First-principles data

Crystal & Symmetry & System & Functional & Remark & Result \\
\hline
monoclinic Sr$_2$CaNbO$_6$ & C2/m & - & rev-vdW-DF2 & - & calculated band gap E$_g$ 0.00 eV \\
tetragonal Nb$_7$Sn & I4/mmm & - & SCAN & - & average DOS within approximately ±0.2 eV of the Fermi level 1.133 states/eV per atom \\
cubic NbCu$_7$ & Fm$\bar{3}$m & +1.6% (001) biaxial strain, out-of-plane dimension fixed & PBEsol & doubtful & magnetic moment per atom 0.20 Bohr magnetons per atom \\
Sc2Zn5Hg & Amm2 & - & r2SCAN & - & heat of formation -0.31 eV/atom \\
cubic Rb$_3$TaTe$_4$ & I$\bar{4}$3m & +3.6% (001) biaxial strain, out-of-plane dimension fixed & SevenNet-0 (machine-learned potential) & - & E(ε) − E(0) 6.395 meV per atom; average in-plane stress (tensile positive) 0.573 GPa \\
trigonal Hf$_2$VS$_2$Se$_4$ & P$\bar{3}$m1 & under uniaxial strain of +0.8% in the [0001] direction & PBEsol+DMFT & - & long-time d-shell moment in the paramagnet (maximum over sites) 0.988 μ_B; max. instantaneous d moment 1.990 μ_B; quasiparticle mass enhancement 1/Z 1.955 \\
La2Pd4Al3Si & P-4m2 & - & SevenNet-0 (machine-learned potential) & without LO-TO splitting & top zone-centre optical mode 266 cm-1 \\
hexagonal LaCuGa & P6$_3$/mmc & - & PET-OMAD-S (machine-learned potential) & - & mean atomic volume 20.8 Å³ per atom \\
monoclinic AgCuHgGeTe$_4$ & C2 & C2 ordering & HSE06 & - & average DOS within approximately ±0.4 eV of the Fermi level 0.236 states/eV per atom \\
rhombohedral InGa$_3$Sb$_3$As$_7$ & R3m & at the lattice parameters of InGa$_3$Al$_3$As$_7$ & HISS & - & calculated band gap E$_g$ 0.00 eV \\
tetragonal HfAg & P4/nmm & - & PBEsol & - & bulk elastic modulus 133 GPa \\
tetragonal GaAl$_4$As$_2$Sb$_3$ & I$\bar{4}$m2 & -1.5% biaxial strain parallel to (001) & HSE06 & - & calculated E$_g$^dir 1.705 eV; E(ε) − E(0) 3.966 meV per atom; average in-plane stress (tensile positive) -1.560 GPa \\
Ni2Au & P-3m1 & on the lattice of Rh2Au & r²SCAN+SOC & - & average DOS within approximately ±0.2 eV of the Fermi level 1.023 states/eV per atom; maximum site-projected spin moment 0.816 μ_B; max. abs. orbital moment on a single atom 0.064 μ_B \\
C22H12S2 & P21 & at 4 GPa & HSE06+D3(BJ) & - & CBM effective mass 1.36 m_0 \\
triclinic C$_8$H$_7$BrO$_2$ & P$\bar{1}$ & - & TPSSh & - & calculated band gap E$_g$ 3.17 eV \\
Hf2Ti2IrCu & P4/mmm & - & PET-MAD-S 1.6 (machine-learned potential) & - & bulk elastic modulus 141 GPa \\